## OPb2S (No. 129)
r2SCAN with spin-orbit coupling results
r2SCAN+SOC band gap: 1.49 eV